When the TbScGe (001) surface in I4/mmm, No. 139 (d_slab = 7.7 Å) is calculated with r2SCAN, the work function φ is 2.33 eV.